Computed values

When a neutral Rb monovacancy (VRb) in Rb2ScInBr6 (space group R-3, #148) (30-atom cell) is calculated with r²SCAN+rVV10, the total spin magnetic moment of the cell is 1 μB and the largest local magnetic moment (spin contribution) is 0.349 μB.
We ran LDA on B-site Ge (GeB) in LiCa4B3N6 (space group Im-3m, #229) (1 in 6) and found that its total spin magnetic moment of the cell is 0.994 μB and its largest local magnetic moment (spin contribution) is 0.180 μB.
We ran HSE06+D3(BJ) on a sheet of SnZnSe2 (space group P63mc) (3 layers) and found that its calculated lowest direct band-gap energy E_dir is 0.729 eV.
When In-site Pb (PbIn) in InNbO4 (space group C2/m, #12) (1 in 6) is calculated with r²SCAN+rVV10, the total spin magnetic moment of the cell is 1 μB and the largest local magnetic moment (spin contribution) is 0.181 μB.
When a two-dimensional (2D) nanosheet of InSbTe3 (space group Pnma, #62) (4 layers) is calculated with r²SCAN+D3(BJ), the VBM depth below vacuum is 5.06 eV.
We ran WC on W substituting for Nb in Nb2Pd9Bi (space group P4/mmm) (1 in 4) (remark: doubtful: it includes the strain energy of another functional's geometry) and found that its ΔE_sub is 1.85 eV.
We ran MACE-MPA-0 (machine-learned potential) on the ordered Ba2As0.5P0.5 (101) surface (space group P4/mmm, #123) (17.6 Å film) and found that its specific surface energy is 0.21 J m⁻².
When a neutral Zr vacancy (13-fold site) in Zr6RhSb2 (space group P31m) (27-atom cell) is calculated with r²SCAN+SOC, the near-Fermi-level density of states (DOS, window half-width ≈ 0.4 eV) is 0.874 states/eV per atom.
We ran HSE06 on K-site Ca (CaK) in K2Ag2TiSe4 (space group C222, #21) (1 in 8) and found that its cell parameter a is 6.188 Å, its b-axis lattice constant is 13.59 Å, its c is 6.139 Å, its average distance from the dopant site to its 18 nearest neighbors is 3.919 Å and its relative change in mean atomic volume is -0.313 %.
We ran TM on a neutral Co monovacancy (VCo) in HfCoAl5 (space group P4/mmm, #123) (28-atom cell) and found that its near-Fermi-level density of states (DOS, window half-width ≈ 0.4 eV) is 0.374 states/eV per atom.
We ran HSE06 on the ordered PbSe0.6Te0.4 (010) surface (space group Immm, #71) (6.3 Å film) and found that its specific surface energy is 0.09 J m⁻².
We ran r²SCAN on Mo6PtNi (space group P4/mmm) and found that its cell parameter a is 3.916 Å and its c is 7.741 Å.
We ran PBEsol on the TiRh5Ga4 (110) surface (space group P4/mmm, #123) (4.2 Å film) and found that its near-Fermi-level density of states (DOS, window half-width ≈ 0.2 eV) is 0.661 states/eV per atom.
When Chevrel-phase YMo6S8 is calculated with r²SCAN, the near-Fermi-level density of states (DOS, window half-width ≈ 0.4 eV) is 0.360 states/eV per atom.
We ran SevenNet-l3i5 (machine-learned potential) on AuAl8 (space group I4/mmm) (remark: without LO-TO splitting) and found that its maximum zone-center phonon frequency (no LO-TO splitting) is 259 1/cm.
When N-site C (CN) in Al2NP (space group P-4m2, #115) (1 in 8) is calculated with WC, the near-Fermi-level density of states (DOS, window half-width ≈ 0.4 eV) is 0.202 states/eV per atom.